Computed values

We ran HSE06 on iridium substituting for aluminum (Ir_Al) in alpha-Al₂O₃ (#167) (charge +2, spin 1, about C1 symmetry, nucleus: Ir with 6 O at 1.87 to 1.98 Å, part of the defect and with the most spin) (remark: transition-metal guests' couplings missed their lab check; much of the isotropic part may be the PAW potential's error; the PAW potential made test molecules' isotropic parts too large; the orbital term is left out, and may be large; the isotropic part lacks core polarization; in a test radical the isotropic part was over 25% off the all-electron value) and found that its principal value of A(¹⁹³Ir) with the smallest absolute value is -55.3 MHz, its ¹⁹³Ir A-tensor principal component (middle by magnitude) is -86.4 MHz and its principal ¹⁹³Ir hyperfine coupling constant (largest in magnitude) is -90.2 MHz.